DFT results

Compound	Symmetry	Functional	Specific surface energy [J m⁻²]
(20-1)-oriented monoclinic Ge$_{2}$Pd$_{5}$ surface	C2/c	DFT-r2SCAN	1.3
(001)-oriented H-type La$_{2}$O$_{7}$Si$_{2}$ surface	-	DFT-r2SCAN	0.8